{"compound": "amorphous InGaZnO4 cooled from the melt at 270 K/ps", "system": "O atom (neighbours Zn at 1.96 Å (which has 4 O), Zn at 2.02 Å (4 O), Zn at 2.06 Å (4 O), In at 2.22 Å (5 O)), quenched sample no. 6, free of defects, convolved with a 1 eV broadening function, energies calibrated on the observed peak of ZnO", "method": "LAK with a full core hole on r2SCAN geometries", "remark": "such values missed their lab check; a learned potential made the glass", "oxygen K-edge XAS onset (0.25 Mb cross-section threshold) [eV]": 531.60, "intensity-weighted mean energy of the O K-edge absorption (528–548 eV) [eV]": 538.14, "energy position of peak 1 of 3 in the O K-edge X-ray absorption near-edge structure [eV]": 533.7, "hν at the 2nd of 3 O K-edge absorption maxima [eV]": 540.2, "O K-edge absorption peak energy (3rd of 3 peaks) [eV]": 544.3}